Simulation summary

HgCu2GeSe2S2 (C2) by r2SCAN+rVV10 → G 26 GPa, elastic modulus 69 GPa
ThAgPO (P4/nmm) by r²SCAN → atomic volume 17.5 Å3/atom
rock-salt gallium nitride (Fm-3m) by r²SCAN → G 163 GPa, elastic modulus 400 GPa; vs expt.: GaN (P63mc): Young's modulus 320 GPa; GaN (hexagonal, P63mc): shear modulus 121 GPa (Voigt average of measured single-crystal stiffnesses)
Ti3SbN (Cmcm), (131) surface by r²SCAN → electron work function 3.91 eV
PaCs2F7 (C2/c) by HSE06 → calculated smallest direct band-gap energy Eg,dir 6.28 eV
Ag2TeS3 (Cc) by r2SCAN+rVV10 → G 12 GPa, elastic modulus 32 GPa
AsTe2 (C2/m) by vdW-DF-cx → atomic volume 28.2 Å3/atom
Sn3NiBa (I4mm) by r²SCAN → ΔEf -0.49 eV per atom
CaMoO3 (Pnma) by r2SCANh → magnetic moment per atom 0.00 μ_B/atom
AlGaAu2S4 (I-4), (110)-oriented surface by r²SCAN (remark: perhaps lowered by a distortion) → E_surf 0.23 J m-2
Pd3CaSi2 (C2/m) by r²SCAN → atomic volume 16.8 Å3/atom
MoCa2O5 (C2), (110)-oriented surface by r²SCAN (remark: may be polar) → E_surf 0.62 J m-2
Hg3Al2Se6 (R3) by r²SCAN → ΔEf -0.58 eV per atom
Ba3Ru2O7 (I4/mmm) by PBEsol+DMFT at 600 K, paramagnetic → DMFT mass enhancement 2.79, DMFT electronic specific heat coefficient per formula unit 72.0 mJ/(mol K²), DMFT instantaneous local magnetic moment 1.863 Bohr magnetons, long-time local moment from DMFT 1.26 Bohr magnetons, calculated paramagnetic-phase band gap from dynamical mean-field theory 0.0 eV
InLa2Ge2 (P4/mbm) by r²SCAN → G 36 GPa, elastic modulus 90 GPa
Bi2Fe (I4/mcm) by r2SCAN+DMFT at 600 K with a fixed double counting, paramagnetic → calculated paramagnetic-phase band gap from dynamical mean-field theory 0.0 eV, largest instantaneous local magnetic moment along one axis from DMFT 2.63 Bohr magnetons, largest long-lived local moment of the paramagnet along a single axis from dynamical mean-field theory 2.37 Bohr magnetons
Ti2Zr3Si3 (P63/mcm) by r²SCAN → D_calc 5.37 g/cm^3, ΔE vs. competing phases -4 meV atom⁻¹, cohesive energy 5.95 eV per atom, density of states at the Fermi energy 0.40 per eV per atom
tetragonal sodium alanate by r2SCAN+rVV10 → D_calc 1.36 g/cm^3, ΔE vs. competing phases -9 meV atom⁻¹, cohesive energy 2.59 eV per atom; vs expt.: density 1.27 g/cm³
olivine-type Mg2SiSe4, compare: mixture by LDA against the same mixture relaxed again → LDA decomposition energy (compound minus competing-phase mixture) -52 meV atom⁻¹
BaNa2SiS4 (I-42m) by r²SCAN → D_calc 2.86 g/cm^3, ΔE vs. competing phases 13 meV atom⁻¹, cohesive energy 4.12 eV per atom
Mn11Ge8 (Pnma) by r²SCAN → D_calc 7.35 g/cm^3, ΔE vs. competing phases 27 meV atom⁻¹, cohesive energy 3.66 eV per atom, density of states at the Fermi energy 0.45 per eV per atom; vs expt.: density 7.38 g/cm³ (orthorhombic)
terbium orthoferrite (TbFeO3) (Pnma) by HSE06 (remark: 4f levels left out) → calculated smallest direct band-gap energy Eg,dir 3.61 eV
Hf3Ni7 (P-1), (-111) surface, no spin by r²SCAN → E_surf 2.38 J m-2
Sr2P2Se6 (P21/c) by r²SCAN → bulk elastic modulus 30 GPa